Calculated properties

Pt2Ni3Cu in P2/m / DFT-LDA / energy of formation: -0.06 eV per atom